Calculated properties

Task: estimate the DFT (LDA) result for AgCuO4 (Imma, No. 74) (-2% [010] uniaxial strain).
Answer: magnetic moment per atom 0.0 μ_B/atom